Calculated properties

formula; symmetry; system; functional; remark; result
C9H4Cl3IO; P-1; at 3 GPa; r2SCAN+D3(BJ)-ATM; -; orientationally averaged effective hole mass (harmonic average) 2.142 mₑ
Ca2CoPdZn; Imm2; in the Ca2IrPdZn lattice; PBEsol+DMFT; -; "largest paramagnetic-state d-shell local moment at long times 0.518 μB; maximum equal-time d-shell moment 1.340 μB; quasi-particle mass in units of the bare band mass 1.676"
TiCo; Pnma; -; HISS; doubtful: it relaxed to a cell whose proportions differ from the given one's by over 8%; volume 12.7 A^3/atom
CoRhCl6; R-3; -; optPBE-vdW; -; "mean density of states in a window of roughly ±0.2 eV centred on EF 0.914 states/eV per atom; spin polarisation in the vicinity of the Fermi level -30.03 %; largest atomic spin magnetic moment 2.442 μB"
Cd3SbCl3; Pm; -; r2SCAN; -; "orientationally averaged effective hole mass (harmonic average) 0.268 mₑ; G_Hill 6.61 GPa; aggregate Young's modulus Y (VRH) 17.31 GPa; Poisson's ratio (Hill) 0.309; longitudinal wave velocity of the polycrystalline aggregate 2.440 km/s"
Pb2Sn3HgTe6; C2/m; -1.6% axial strain in the [010] direction; PBEsol; -; calculated Eg 0.00 eV
Mn2SnSe4; I-42m; on the lattice of Mn2GeSe4; r2SCAN; doubtful: it relaxed to a cell whose proportions differ from the given one's by over 8%; incompressibility 34 GPa
ZnWSe4; Pnc2; -; r2SCAN; doubtful: it includes the strain energy of another functional's geometry; energy relative to the P2/c ordering 29.96 meV per atom
ZrFeH; Pmma; -; PBEsol; -; frequency of the lowest Γ-point optical mode (negative values denote imaginary frequencies) 137.1 cm-1
HfTaSeTe3; Pm; +1% biaxial strain in the (001) plane; HISS; -; calculated Eg 0.00 eV
TiGa2; Cmmm; -1.2% axial strain in the [010] direction; WC; -; mean density of states in a window of roughly ±0.2 eV centred on EF 0.393 states/eV per atom
D03 Ni3Sn; -; -; r2SCAN; -; "mean density of states in a window of roughly ±0.2 eV centred on EF 0.675 states/eV per atom; average Fermi velocity 4.857 10⁵ m/s"